formula & system & functional & remark & result \\
\hline
tetragonal yttrium disilicide & crystal structure from r2SCAN & HSE06 + Boltzmann transport with a constant mean free path & the same calculation in r2SCAN missed its lab check & ordinary Hall effect (OHE) coefficient in a weak a-axis magnetic field at 295 K (negative for electrons) -0.481 ×10⁻¹⁰ m³/C; ordinary Hall coefficient R_0 in the low-field limit (T = 295 K, H ∥ c, negative for electrons) -5.15 ×10⁻¹⁰ m³/C; 295 K ordinary Hall coeff. (low field, avg. over directions, − for electrons, + for holes) -2.04 ×10⁻¹⁰ m³/C \\
wurtzite AlN with Sb on 4.17% of the cation sites & stress-free, one quasi-random Al46Sb2N48 cell & DFT-PBEsol & the same calculation in r2SCAN+rVV10 missed its lab check & ordinary component of the high-frequency dielectric tensor, E ⊥ c 4.96; ε∞ (E ∥ c) 5.21 \\
Pca2_1 Hf0.5Zr0.5O2 (001) slab in vacuum (6 cation layers) & alternating hafnium and zirconium planes, polar c axis, 4 H2O taken up for every 26 Å² of each face, faces designated by the polarization as cut & LDA on r2SCAN+rVV10 geometries & not checked against measurements; the film left that phase as it relaxed, and what it became depends on the search & slab energy in excess of the bulk crystal and free H2O at 0 K, divided by the total area of both surfaces -1.770 J/m2; E_form from bulk monoclinic P21/c and free molecular H2O at 0 K -443.0 meV per cation \\
displacement of 2 H2O from aqueous [Bi(H2O)8]³⁺ by one C2H7NO to form [Bi(C2H8NO)(OH)(H2O)5]³⁺ & ligand, in any protonation state: ethanolamine & DLPNO-CCSD(T)/CBS//B3LYP-D4 plus ωB97M-V/SMD solvation with no outer waters & the same calculation in ωB97M-V/SMD missed its lab check; the method's mean absolute error on like measurements is 9.5 log units & binding constant expressed as log10 K at 25 °C 8.4 \\